{"formula": "a-SiO2 (4.1 OH/nm²)", "case": "etch step (*O)2SiF2 + CF4(g) → (*O)SiF3 + *OCF3 (CF4 breaking the Si-O back bond; once the site has reacted with 1 HF), at the Si that starts bonded to F at 1.57, F at 1.58, O at 1.60 and O at 1.61 Å, whose 1.61 Å bond breaks, 1.45 nm² cell", "xc": "r²SCAN+rVV10", "remark": "this method missed its lab check on barriers; one patch of a glass that a learned potential made; one site of one small amorphous model; the surface is metastable, as it has a lower form", "intrinsic activation barrier (referenced to the adsorbed reactants) [eV]": 2.90, "transition-state energy minus the sum of the isolated reactant energies [eV]": 2.55, "ΔE‡_rev [eV]": 2.98, "overall activation barrier ΔE‡ (largest uphill difference between any state and a subsequent one) [eV]": 2.90}
{"formula": "otherwise H-terminated Si(111)", "case": "reaction SiH2Cl2(g) → SiHCl2* + H* (dissociative adsorption) at two neighbouring top atoms (bare Si and bare Si), 1.15 nm² cell", "xc": "HSE06-D3(BJ)//r²SCAN+rVV10", "remark": "r2SCAN+rVV10 missed its lab check on barriers", "transition-state energy relative to the adsorbed state [eV]": 0.13, "ΔE‡ measured from the infinitely separated reactants [eV]": -0.36, "backward reaction barrier [eV]": 2.40, "Ea,overall (largest energy increase from any state to a later one) [eV]": 0.13}